Within r2SCANh, Ga27As26S [F-43m] is found to have a volume per atom of 23 Å³/atom. Ca15PdS16 [Im-3m] was studied in DFT (r2SCAN), where its volume per atom equals 23 Å³/atom. ThMg2Sn2 [P4/mmm] was studied in DFT (r2SCAN), where its volume per atom equals 26 Å³/atom. Within DFT (r2SCAN), Lu2Ir2Ga [Immm] is found to have a volume per atom of 19 Å³/atom. LaSiBr [P-3m1] was studied in r2SCAN+rVV10, where its volume per atom equals 28 Å³/atom. Within DFT (r2SCAN), ScAu2 [I4/mmm] is found to have a volume per atom of 18 Å³/atom. Within DFT (r2SCAN), Zn16OS15 [I-43m] is found to have a volume per atom of 19 Å³/atom. Ce2AsSe [P4/mmm] was studied in r2SCAN+rVV10, where its volume per atom equals 28 Å³/atom. Mo2OsB2 [Pnnm] was studied in r2SCAN+rVV10, where its volume per atom equals 11 Å³/atom.